Computed values

Crystal	System	Functional	Remark	Average segregation energy per solute atom relative to the most stable site in bulk NiAl (negative if bound) [eV]
Cl at the Σ75 (3 -4 0)/(2 -11 10) 52.2° asymmetric GB in CsCl-type NiAl	lowest-energy configuration found, 3.25 solute atoms/nm²	DFT-PBEsol	not checked against measurements; the solute changed the boundary's structure; a lower structure may exist	-5.17